tetragonal ZrO<sub>2</sub>
functional: DFT-PBEsol
arithmetic mean of the Voigt and Reuss shear moduli: 76.84 GPa
aggregate Young's modulus Y (VRH): 203.2 GPa
single-crystal elastic constant C11: 372.6 GPa
single-crystal elastic constant C12: 223.3 GPa
single-crystal elastic constant C13: 65.34 GPa
experimental value: Young's modulus = 210 GPa (tetragonal, ceramic, Y2O3-stabilised (Y-TZP)); ZrO2 (monoclinic, P21/c): shear modulus = 96.5 GPa

monoclinic Li<sub>2</sub>HF (C2/m, #12)
functional: PET-OMAD-S (machine-learned potential)
arithmetic mean of the Voigt and Reuss shear moduli: 51.89 GPa
aggregate Young's modulus Y (VRH): 116.5 GPa
largest normal-mode wavenumber at the simulation cell's Brillouin-zone center: 1059 cm^-1
formation energy referenced to the Fm-3m phases of LiF and LiH: 18.45 meV per atom
Poisson's ratio ν<sub>H</sub> in the Hill approximation: 0.123
longitudinal sound speed in the polycrystalline material: 8.292 km s⁻¹

cubic Mg<sub>6</sub>HfO<sub>8</sub> (Fm-3m, #225)
functional: DFT-PBEsol
arithmetic mean of the Voigt and Reuss shear moduli: 93.56 GPa
aggregate Young's modulus Y (VRH): 226.7 GPa
single-crystal elastic constant C11: 221.7 GPa
single-crystal elastic constant C12: 85.53 GPa
single-crystal elastic constant C44: 115.8 GPa

tetragonal ordered NaAl<sub>0.5</sub>Ga<sub>0.5</sub>S<sub>2</sub> (I-42m, #121)
functional: SevenNet-l3i5+D3(BJ) (machine-learned potential)
arithmetic mean of the Voigt and Reuss shear moduli: 22.36 GPa
aggregate Young's modulus Y (VRH): 56.40 GPa
single-crystal elastic constant C11: 55.16 GPa
single-crystal elastic constant C12: 32.31 GPa
single-crystal elastic constant C13: 13.72 GPa
single-crystal elastic constant C33: 137.3 GPa